| Compound | Space group | Functional | Remark | Energy of mixing ΔE_mix (reference states: ZrCo6Ge6 and ZrCo6Si6, both in space group P6/mmm) [meV per atom] |
|---|---|---|---|---|
| ZrCo6Si4Ge2 | P3m1 | RPBE | doubtful: it includes the strain energy of another functional's geometry | -3.239 |